Compound & System & Method & Remark & net number of Ru atoms deposited per unit area per cycle at 100 °C [atoms/nm²] & net number of Ru atoms deposited per unit area per cycle at 200 °C [atoms/nm²] \\
\hline
thermal Ru ALD on Ru(10-11) (Ru(acac)3 + H$_{2}$) & doses: 10 Pa for 2 s then 100 Pa for 10 s, with 5 s purges, acac: acetylacetonate & a mean-field microkinetic model on rev-vdW-DF2 (worse than guessing on published processes) & this model missed its lab check; the precursor already loosens a ligand as it lands; the model has no sink for the precursor's carbon, so any that stays limits growth; no growth of Ru, with solid C favoured; that may be false, as this functional puts deposition too far uphill & 0.00 & 0.00 \\